According to hybrid DFT (HSE06), Y on the Hf site (Y_Hf) in AsHfPZr (P-3m1) (1/8 substitution) has a D(E) averaged from about 0.4 eV below to about 0.4 eV above E_F of 0.227 states/eV per atom.